Interstitial Ge (Ge_i) in Ge (at the measured lattice, charge +1, spin 1/2, about Cs symmetry, nucleus: Ge with 4 Ge at 2.44 to 2.45 Å, 5.68 Å from the atom with the most spin, mean of 2 alike) was studied in DD-PBE0 on HSE06 geometries (remark: this charge is never the stable one), where its local spin population from Voronoi analysis equals 0.022 electrons.

Within HISS, Zn on Ga's site in InGaZnO4 (P2/m) (with its cations ordered, net spin 2 μB at charge +1 and 1 μB at charge 0, in a metastable form at charge +1) (remark: such values missed their lab check) is found to have a vertical PL energy, conduction band electron captured by the defect at q = +1 of 2.20 eV and an E_opt (vertical), hole photoionization to the valence band from charge +1 of 1.85 eV.

Within HSE06 on r²SCAN geometries, an O atom (bonded to 3 In and 1 Ga; 3.98 Å from the defect) at interstitial H (charge -1; as a hydroxyl; nearest metals In at 2.6 Å, Ga at 2.6 Å, In at 2.8 Å, In at 2.8 Å and In at 3.1 Å) in amorphous ternary oxide containing indium and gallium in a mole ratio of 3 to 1 (remark: such values missed their lab check; a learned potential made the glass; it may ionize in a larger cell; metals trap two of the electrons, and in HSE06 such forms are almost never as stable as charge +1; includes a lasting rearrangement of the glass) is found to have a C_Q(¹⁷O) of 4.05 MHz.

Within DFT-LDA, monoclinic HfO2, space group P21/c, doped with bismuth (6.25% of cation sites) and containing 1.56% compensating oxygen vacancies (relaxed lattice parameters and positions (zero stress), one Hf30Bi2O63 SQS, no configurational averaging) (remark: not checked against measurements) is found to have a smallest of the three pseudocubic lattice parameters of 5.063 Å, an intermediate pseudocubic lattice parameter of 5.177 Å and a pseudocubic long-axis length of 5.227 Å.

Within transition-state theory on ωB97M-V//r²SCAN+rVV10, the reaction O-Hf(NMe2)3* + H2O → O-Hf(NMe2)2(OH)* + HNMe2 (co-reactant's ligand exchange; following O-H* + Hf(NMe2)4 → O-Hf(NMe2)3* + HNMe2; the grafted Hf is bonded to two O of the surface) on hydroxylated ZrO2 (monoclinic) (-111), 4.5 bridging OH/nm^2 (periodic surface cell, 1.33 nm²) (remark: r2SCAN+rVV10 missed its lab check on barriers; the barrier may be largely the molecule's release from another site) is found to have a log10 of the number of barrier crossings per second per free site from the gas at 1 Torr, 300 °C of 0.7, a log10 of the number of barrier crossings per second per free site from the gas at 1 Torr, 400 °C of 0.9, a log10(k/s⁻¹) from the adsorbed state at 100 °C of -4.8, a log10(k/s⁻¹) from the adsorbed state at 200 °C of -1.1, a log10(k/s⁻¹) from the adsorbed state at 300 °C of 1.4 and a log10(k/s⁻¹) from the adsorbed state at 400 °C of 3.1.

the elementary step Mo(CH3)Cl3* + * → MoCl3* + CH3* on Mo(110) was studied in harmonic transition-state theory on rev-vdW-DF2 (remark: this method missed its lab check on barriers; further bonds break past the saddle), where its log₁₀(k_−1/s⁻¹), reverse step, per site with θ = 1 for each reacting adsorbate, T = 300 °C equals 13.1.

A surface Si atom (bonded to 3 O, and to F of the adsorbate; 1.3 Å below the adsorbate-free surface's top heavy atom) beside reacted ClF3 (split into ClF (with no bond to the surface), CH3F (with CH3 from the slab, with no bond to the surface) and F (on Si)) on amorphous SiO2 with 4.1 Si-CH3 per nm² (coverage 0.69 per nm²) was studied in r²SCAN on r²SCAN+rVV10 geometries (remark: one small patch, and a learned potential made the glass; other products may be lower), where its ground-state Bader charge of Si equals 3.23 e and its q_Bader(Si) with the core hole (hole charge included) equals 3.51 e.

ferroelectric orthorhombic (Pca2_1) ZrO2(001) sandwiched between short-circuited Si-terminated CoSi2(001) electrodes (monodomain ferroelectric 8 cation layers thick, CoSi2 (CaF2 structure) constrained to its in-plane lattice, abrupt interfaces, polarization with respect to Fm-3m fluorite) was studied in RPBE on r²SCAN+rVV10 geometries (remark: not checked against measurements), where its out-of-plane electric field in the film (negative when opposite to the polarization) equals -0.1 MV/cm.

substitutional Pd on the Pt site in freestanding 1T-PtSe2 monolayer was studied in r²SCAN+rVV10 with spin–orbit coupling (remark: such values missed their lab check), where its (1−/0) level relative to the valence band maximum equals 1.50 eV, its (1−/0) level's depth below the conduction band minimum equals -0.11 eV and its position of the 0/-1 defect transition level relative to E_vac equals -4.25 eV.

Within rev-vdW-DF2//r²SCAN+rVV10, the reaction In(CH3)3(g) → In(CH3)2* + CH3* (dissociative adsorption; the two halves go to the two atoms of one dimer) at whichever two nearby dimer atoms give the lowest path (bare Si and bare Si) on clean 2×1-reconstructed Si(001) (slab area 2.36 nm² per cell) (remark: not checked against measurements) is found to have an energy change on reactant adsorption (adsorbed minus separated) of -0.68 eV, a reaction energy relative to the separated reactants of -2.90 eV and a reaction energy (from the separated reactants to the product, at the best site found) of -3.07 eV.

The reaction SiMe2(nBu)(NMe2) → SiMe2(nBu)* + NMe2* (SiMe2(nBu)(NMe2) = butyl(dimethylamino)dimethylsilane) on pristine (100) surface of TiN (simulation cell cross-section 1.16 nm²) was studied in r²SCAN+rVV10 (remark: not checked against measurements), where its energy change from isolated reactants to adsorbed products, surface annealed equals -0.62 eV.

Within RPBE on r²SCAN geometries, Ti impurity in Ta (Im-3m) (remark: the same calculation in r2SCAN missed its lab check on differences between solutes) is found to have an equilibrium vacancy-mechanism diffusion activation energy Q, measured from its lowest-energy site of 3.51 eV.

Within DFT (PBEsol), P on Ti's site in alpha-Ti (P63/mmc) (remark: this method missed its lab check) is found to have a P_min, lowest principal value of the elastic dipole tensor Pij (P > 0 for expansion) of -7.5 eV, a middle principal value of the elastic dipole tensor Pij (positive = expands the crystal) of -6.9 eV and a largest principal value of the elastic dipole tensor (positive for lattice expansion) of -6.9 eV.

Within B2GP-PLYP-D3(BJ)//ωB97X-D3(BJ), gaseous Cu(OH) (name: hydroxocopper) (remark: not checked against measurements) is found to have a vertical IE of 9.52 eV, an ionization energy (adiabatic) of 9.44 eV, an E(neutral) − E(anion) with both at the neutral equilibrium geometry of 0.93 eV, an electron affinity (adiabatic) of 0.94 eV and a vertical photodetachment energy of the anion of 1.03 eV.

Within rev-vdW-DF2, the reaction SiH2Cl2* → SiH2Cl* + Cl* on Co/Si-terminated CoSi(100) precovered with 8.5 Cl per nm² (cell cross-section 1.17 nm^2) (remark: not checked against measurements; the surface itself rearranges; it may split as it lands; the layer rearranges into a higher form than its reference, and a lower one may exist) is found to have a ΔE of reaction with adsorbates at infinite separation of 1.57 eV.

the gas-phase dissociation SnMeBr → SnBr + CH3 was studied in B2GP-PLYP-D3(BJ)//ωB97X-D3(BJ) (remark: not checked against measurements), where its BDE(0 K) equals 2.30 eV.

Within r²SCAN+rVV10, wurtzite-structure GaN containing 8.33 at.% calcium and 8.33 at.% hafnium relative to total cations ((0001) film, εxx = εyy = 0%, single SQS cell (Ga40Ca4Hf4N48), single ferroelectric domain) (remark: not checked against measurements) is found to have an elastic modulus C11 of 299 GPa, an elastic modulus C12 of 134 GPa, an elastic modulus C13 of 110 GPa, an elastic modulus C33 of 299 GPa and an elastic modulus C44 of 80 GPa.

the gas-phase reaction Sc(OAc)3 → Sc(OAc)2 + OAc was studied in PBE0-D3(BJ) (remark: not checked against measurements), where its reaction enthalpy for bond cleavage at 298 K equals 534.8 kJ mol⁻¹ and its entropy of reaction, ΔS_rxn (T = 298 K, P = 1 bar) equals 202 J/(mol K).

Within r2SCAN meta-GGA, NbN (Fm-3m) (under uniaxial tension along [111], all other stress components relaxed) (remark: in r2SCAN the structure is unstable, or nearly so, even before it's strained) is found to have a transverse strain ε⊥ orthogonal to [1-10] and the load under an applied tensile strain of 30% of -7.8 %, a transverse strain ε⊥ orthogonal to [1-10] and the load under an applied tensile strain of 32.5% of -8.1 %, a transverse strain ε⊥ orthogonal to [1-10] and the load under an applied tensile strain of 35% of -8.3 %, a transverse strain ε⊥ orthogonal to [1-10] and the load under an applied tensile strain of 37.5% of -8.4 %, a transverse strain ε⊥ orthogonal to [1-10] and the load under an applied tensile strain of 40% of -8.5 % and a transverse strain ε⊥ orthogonal to [1-10] and the load under an applied tensile strain of 42.5% of -8.6 %.

surface decomposition of SiI3CH2CHCH2* to SiI2CH2CHCH2* + I* on the Si termination of CoSi2(111) was studied in r²SCAN+rVV10//rev-vdW-DF2 (remark: not checked against measurements), where its ΔE of reaction with adsorbates at infinite separation equals -1.75 eV.

Within transition-state theory on ωB97M(2)//PBE0-D3(BJ), the gas-phase reaction SiMe2(NMe2)2 + HF → SiMeF(NMe2)2 + CH4 (remark: not checked against measurements; the barrier from the reactants' complex may be much higher) is found to have a log10(k′/s⁻¹), with k′ the pseudo-first-order rate constant at 100 Pa co-reactant and 200 °C of -13.4, a log10(k′/s⁻¹), with k′ the pseudo-first-order rate constant at 100 Pa co-reactant and 300 °C of -10.7 and a log10(k′/s⁻¹), with k′ the pseudo-first-order rate constant at 100 Pa co-reactant and 400 °C of -8.7.

An F atom (bonded to Si of the surface; accepting an H bond from N) of reacted F2 (split into FH2N (with NH2 from the slab, with no bond to the surface) and F (on Si)) on β-Si3N4(0001) with 6.0 NH2 and 6.0 NH per nm² (coverage 0.67 per nm²) was studied in HSE06 ΔSCF on r²SCAN+rVV10 geometries (remark: not checked against measurements; other products may be lower), where its F 1s binding energy shift relative to F bonded to F in gas-phase F2 equals -6.91 eV.

monoclinic Hf0.5Zr0.5O2, space group P21/c, doped with gallium (6.25% of cation sites) and containing 1.56% compensating oxygen vacancies (on a (111) polar-phase template at +2% epitaxial strain, in its own energetically favored orientation, one Hf15Zr15Ga2O63 quasirandom configuration) was studied in DFT (PBEsol) (remark: not checked against measurements), where its mean static dielectric constant at fixed strain equals 22.0, its static permittivity normal to the film at fixed strain, with its long axis at about 55° to the film's normal, its twofold axis at about 55° to the film's normal and the normal within its obtuse angle equals 22.4, its ε∞ (mean) equals 5.24, its lowest principal clamped static permittivity ε^S equals 19.5, its intermediate principal low-frequency dielectric constant at constant strain, ionic plus electronic equals 21.4 and its largest principal static relative permittivity ε^S equals 25.1.

the gas-phase dissociative electron attachment e⁻ + MoMeF → MoF + CH3⁻ was studied in PBE0-D3(BJ)//ωB97X-D3(BJ) (remark: not checked against measurements), where its minimum energy thermochemically required for the reaction at 0 K equals 2.48 eV.